First-principles data

α-quartz GeO2 in P3121, Pd substituting for Ge, 1 in 9; r²SCAN0; calculated largest energy gap near the Fermi level: 3.374 eV; calculated energy separation between the highest filled and lowest empty states: 3.374 eV; total magnetic moment per cell: 2 Bohr magnetons; maximum atom-resolved spin moment: 0.802 Bohr magnetons [experimental value: undoped GeO2 (hexagonal, quartz type, P3121): band gap 6.6 eV]
SrRhNiGa2 in I-4m2, (100) surface, 8.2 Å film; vdW-DF3-opt2; WF: 4.00 eV
ε-indium(II) selenide in P-6m2, No. 187, Mo replacing Se (MoSe) (site 1 of 2), 1 in 16; r²SCAN+rVV10; calculated energy separation between the highest filled and lowest empty states: 0.000 eV
Al₃Zn₄ in P6₃/m, No. 176, neutral Zn-on-Al antisite defect (ZnAl), 28-atom cell, Al-rich; r²SCAN (remark: doubtful); formation enthalpy: -0.19 eV
Ge in P43212; EV93; calculated largest energy gap near the Fermi level: 0.672 eV; calculated energy separation between the highest filled and lowest empty states: 0.672 eV
Ta2Mo2WCrN6 in Cm; r²SCAN; cell volume per atom: 10.0 Å^3/atom
trirutile nickel tantalate, Pb replacing Ni (PbNi), 1 in 4; PBEsol+DMFT; largest persistent d-electron local moment in the paramagnet: 1.881 Bohr magnetons; largest instantaneous d-shell magnetic moment: 1.918 Bohr magnetons
Pd₂Co₃Fe₅ in P4/mmm, No. 123; r²SCAN; second-order elastic constant C13: 156.6 GPa; second-order elastic constant C33: 263.3 GPa; second-order elastic constant C44: 116.5 GPa; maximum atom-resolved spin moment: 3.364 Bohr magnetons; νH: 0.292; polycrystalline longitudinal sound velocity: 5.826 km/s